Br on O's site in monoclinic HfO2 (space group P21/c) (on the O site with 3 Hf neighbours at a mean 2.08 Å, net spin 1 μB at charge +4 and 0 μB at charge +3) was studied in r2SCAN meta-GGA (remark: it has rearranged away from the named sites; one charge is never the lowest (negative U); one charge would lose its carrier to a band; the host also self-traps holes; such energies were too low in their lab check), where its E_abs for hole photoemission to the valence band from q = +4 (vertical) equals 0.40 eV.